Crystal	System	Theory	Result
second transition state in the aqueous cleavage of the Y-O bond of Y(OH)2(H2O)-OSi(OH)3 (a cluster model of a silicate of Y) by H2O2 (keeping its O-O bond)	3 further explicit waters, etchant at 1 mol/L, a path on which the metal first binds the new group; at this point: Y-O breaks	B3LYP-D4/C-PCM	distance between the central Y and the leaving O 3.072 Å; imaginary frequency magnitude 87 cm⁻¹
gas-phase formation of Y(CH₃O)Cl₂ and HCl from YCl₃ and CH₃OH by protonolysis	-	ωB97X-D3(BJ)	newly formed Y–O bond distance in product 1 1.98 Å; Y-O Mayer BO (bond formed, product 1) 0.95; charge on Y in the first product from Hirshfeld population analysis 0.91 e; newly formed H–Cl bond distance in product 2 1.28 Å; H–Cl Mayer bond order in the second product (new bond) 0.99